DFT results

amorphous HfO₂ film surface with an areal OH density of 6.7/nm², reaction O-H* + HfCpCl3 → O-HfCl3* + CpH (HfCpCl3 = trichloro(cyclopentadienyl)hafnium) at a full inhibitor layer of aniline (bound by aniline + OH* → C6H6N* + H2O; 4.2 per nm²), 1.19 nm² cell
functional: rev-vdW-DF2//r2SCAN+rVV10
remark: not checked against measurements; a surface atom is drawn up, over an unknown barrier; from a constrained structure, not a true saddle; one patch of a glass that a learned potential made; the inhibitors move aside, over an unknown barrier
apparent activation energy relative to the separated reactants: 3.13 eV
barrier height measured from the adsorbed state: 3.67 eV
ΔE‡ shift of the TS level by the inhibitor (inhibited − uninhibited, best site on each): 4.04 eV

clean (0001) facet of Ru, reaction HfCp2Me2 → C12H15Hf* + H* (by C-H scission; HfCp2Me2 = bis(cyclopentadienyl)dimethylhafnium) at a full inhibitor layer of butanal (bound by butanal → C4H7O* + ½ H2; 3.8 per nm²), 1.57 nm² cell
functional: rev-vdW-DF2//r2SCAN+rVV10
remark: not checked against measurements; the inhibitors move aside, over an unknown barrier
apparent activation energy relative to the separated reactants: 1.49 eV
barrier height measured from the adsorbed state: 2.11 eV
ΔE‡ shift of the TS level by the inhibitor (inhibited − uninhibited, best site on each): 2.53 eV
energy of the adsorbed products relative to the separated reactants: 0.27 eV

clean NiAl(110) surface, reaction Hf(NMe2)4 → C8H23HfN4* + H* (by C-H scission; Hf(NMe2)4 = tetrakis(dimethylamido)hafnium) at a full inhibitor layer of butanethiol (bound by BuSH → C4H9S* + ½ H2; 6.5 per nm²), 0.92 nm² cell
functional: rev-vdW-DF2//r2SCAN+rVV10
remark: not checked against measurements; a surface atom is drawn up, over an unknown barrier; from a constrained structure, not a true saddle; the inhibitors move aside, over an unknown barrier
apparent activation energy relative to the separated reactants: 6.36 eV
ΔE‡ shift of the TS level by the inhibitor (inhibited − uninhibited, best site on each): 7.48 eV

hydroxylated m-ZrO₂(1̄11) with 4.5 bridging OH/nm², reaction O-H* + HfCl4 → O-HfCl3* + HCl at a full inhibitor layer of (dimethylamino)trimethylsilane (bound by SiMe3(NMe2) + H* → SiC3H9* + C2H7N; 3.0 per nm²), 1.33 nm² cell
functional: rev-vdW-DF2//r2SCAN+rVV10
remark: not checked against measurements; from a constrained structure, not a true saddle; the top may be a constrained point on the way into the layer
apparent activation energy relative to the separated reactants: 1.27 eV
ΔE‡ shift of the TS level by the inhibitor (inhibited − uninhibited, best site on each): 3.22 eV

clean NiSi(010) (Pnma setting, b the shortest axis), reaction [C6H5N]H* + Hf(NMe2)4 → [C6H5N]Hf(NMe2)3* + HNMe2 (Hf(NMe2)4 = tetrakis(dimethylamido)hafnium) at a full inhibitor layer of aniline (bound by aniline → C6H6N* + H*; 2.7 per nm²), less one molecule per cell,, 1.13 nm² cell
functional: optB88-vdW//r2SCAN+rVV10
remark: not checked against measurements; the slab has a lower form
apparent activation energy relative to the separated reactants: -0.75 eV
barrier height measured from the adsorbed state: 0.61 eV
energy of the adsorbed products relative to the separated reactants: -1.59 eV
reaction energy including product desorption, relative to the separated reactants: -1.58 eV

amorphous SiO2 with 4.1 OH per nm², reaction O-H* + MoO2Cl2 → O-MoO2Cl* + HCl at a full inhibitor layer of (dimethylamino)dimethyl(3,3,3-trifluoropropyl)silane (bound by SiMe2(C2H4CF3)(NMe2) + H* → SiC5H10F3* + C2H7N; 2.1 per nm²), 1.45 nm² cell
functional: ωB97M-V//r2SCAN+rVV10
remark: not checked against measurements; an unconfirmed saddle; one patch of a glass that a learned potential made; the slab has a lower form
apparent activation energy relative to the separated reactants: 0.30 eV
barrier height measured from the adsorbed state: 0.84 eV

amorphous Si₃N₄ surface with 4.3 NH₂ nm⁻² and 4.3 NH nm⁻², reaction [C2H4S2]H* + Ru(EtCp)2 → [C2H4S2]Ru(EtCp)* + EtCpH (Ru(EtCp)2 = bis(ethylcyclopentadienyl)ruthenium) at a full inhibitor layer of 1,2-ethanedithiol (bound by ethanedithiol + NH2* → C2H5S2* + NH3; 3.4 per nm²), 1.16 nm² cell
functional: optB88-vdW//r2SCAN+rVV10
remark: not checked against measurements; its edge-sharing tetrahedra may be unusually reactive; one patch of a glass that a learned potential made; the reference layer relaxed to a lower form; the slab has a lower form
apparent activation energy relative to the separated reactants: 0.61 eV
energy of the adsorbed products relative to the separated reactants: -0.42 eV
reaction energy including product desorption, relative to the separated reactants: 0.28 eV

amorphous Ta₂O₅ film surface with an areal OH density of 4.7/nm², reaction O-[C5H13O2Si]* + MoCl5 → O-MoCl4* + [C5H13O2Si]Cl at a full inhibitor layer of trimethoxy(propyl)silane (bound by Si(nPr)(OMe)3 + H* → SiC5H13O2* + CH4O; 1.6 per nm²), less one molecule per cell,, 1.27 nm² cell
functional: optB88-vdW//r2SCAN+rVV10
remark: not checked against measurements; a higher saddle may lie on the way; from a constrained structure, not a true saddle; one patch of a glass that a learned potential made; the slab has a lower form
apparent activation energy relative to the separated reactants: 1.59 eV
barrier height measured from the adsorbed state: 3.02 eV